First-principles data

- trigonal praseodymium(III) oxide (0001) deposited on GST124(0001): r2SCAN+rVV10 with HSE06 band edges (remark: 4f levels left out; this method missed its lab check) conduction band step from GeSb₂Te₄ to Pr₂O₃ 2.39 eV
- tellurium(101̄0)/silica(100) (I4̄2d): r2SCAN+rVV10 work per unit area to separate the interface into two free surfaces 0.15 J/m2, minimum distance across the interface d_min 3.18 angstrom, interface dipole Δ 0.02 eV
- CrMnAlC (P3̄m1, trigonal): r2SCAN + SOC orbital moment per Mn atom (M ∥ c) 0.017 μB, orbital contribution to the Mn magnetic moment with spins oriented along the a axis 0.020 μB
- alpha-YC₂, absolute temperature 600 K: r2SCAN (remark: metallic, and in good metals electrons carry most of the heat; by r2SCAN, their part is 51 W/(m K) at 300 K; the lattice part leaves out scattering by electrons, so may be too high) lattice thermal conductivity 15 W/(m K), isotopically pure κph 15 W/(m K), lattice thermal conductivity at a grain size of 100 nm 11 W/(m K), thermal diffusivity due to phonons 5.7 mm²/s, specific-heat-weighted anharmonic phonon linewidth in percent of frequency 1.9
- NaLiTcF₆ (P3̄1c, trigonal): r2SCAN + SOC magneto-crystalline anisotropy energy density K_MCA 0.92 MJ/m³, magnetic anisotropy energy (MAE) 0.65 meV per magnetic atom, μ₀H_a 7.5 T, magnetic hardness parameter 3.49, theoretical maximum energy product 19 kJ/m³
- Ni4Pt4Cu5 (I4/m): r2SCAN Vzz at the Pt nucleus 6.29 ×10²¹ V/m², platinum electric field gradient (EFG) asymmetry parameter 0.35
- Y₅Au₂Bi (I4/mcm, tetragonal), 197Au Mössbauer spectrum: r2SCAN electric quadrupole splitting at the gold nucleus -2.17 mm/s, Vzz at the Au nucleus -19.3 ×10²¹ V/m², gold electric field gradient (EFG) asymmetry parameter 0.61
- CaCo2O4 (Pnma): GW (G₀W₀@r2SCAN) calculated minimum direct band gap 2.11 eV
- RbAu₂In₂ (C2/m, monoclinic): r2SCAN magnitude of the Au quadrupole coupling constant 358 MHz, highest ν_NQR(Au) 179 MHz
- C₂₆H₂₀N₂S₆ (P1̄, triclinic): r2SCAN+rVV10 shifted to the HSE06 gap calculated energy difference ΔE (absorption onset minus band gap) 0.17 eV
- Na₂Li₃AuO₄ (C2/m, monoclinic): r2SCAN magnitude of the Au quadrupole coupling constant 377 MHz, highest ν_NQR(Au) 189 MHz
- MnIrAsO6 (P-31c): r2SCAN spin-wave stiffness coefficient 582 meV Å², exchange stiffness A 7.2 pJ/m
- MnInAlSe₄ (I4̄, tetragonal): r2SCAN+rVV10 √⟨u_c²⟩ of Mn at 298 K 0.130 angstrom, rms thermal displacement of Mn atoms normal to the c axis at 298 K 0.121 angstrom, √⟨u_c²⟩ of In at 298 K 0.120 angstrom, rms thermal displacement of In atoms normal to the c axis at 298 K 0.114 angstrom, √⟨u_c²⟩ of Al at 298 K 0.105 angstrom, rms thermal displacement of Al atoms normal to the c axis at 298 K 0.119 angstrom
- BiMgIrO₆ (P3̄1c, trigonal): r2SCAN Vzz at the Ir nucleus 5.07 ×10²¹ V/m², iridium electric field gradient (EFG) asymmetry parameter 0.00, magnitude of the Ir quadrupole coupling constant 100 MHz, highest ν_NQR(Ir) 50.0 MHz
- rhombohedral perovskite LaAlO₃, Sr on the La site adjacent to Sr on the La site: r2SCAN (remark: the host may rearrange around Sr_La–Sr_La(+1)) charge-state transition level (+/0) referenced to the VBM 0.00 eV
- Cs₂HfF₆ (P3̄m1, trigonal), Nb on the Hf site: r2SCAN with HSE06 band edges zero-phonon line for hole capture in charge state 0 5.81 eV